First-principles data

Calculations on the (101) surface plane of bismuth molybdenum telluride Bi2Mo3Te3 (C2/m) with r2SCAN+rVV10 yield a surface energy of 0.3 J/m².
Calculations on the (10-14) surface plane of scandium niobium carbide ScNbC2 (R-3m) with PBEsol yield a surface energy of 1.6 J/m².
Calculations on the (010) surface plane of o-MgB12C2 with r2SCAN yield a surface energy of 2.8 J/m².
Calculations on the (11-20) surface of Gd3LuGe4O14 (R-3m) with r2SCAN yield a surface energy of 1.2 J/m².
With r2SCAN+rVV10, we obtain for the (10-12) surface plane of rhodium iridium telluride Rh2IrTe3 (P63/mmc) a surface energy of 0.7 J/m².
Calculations on the (110) surface plane of Cu3GeS4 (P-43m) with r2SCAN+rVV10 (remark: perhaps lowered by a distortion) yield a surface energy of 0.5 J/m².
Calculations on the (11-20) surface plane of LiBe3NOF8 (R3) with r2SCAN+D3 yield a surface energy of 0.3 J/m².
Calculations on the (211) surface plane of GaIrTeO6 (P42nm) with r2SCAN yield a surface energy of 1.2 J/m².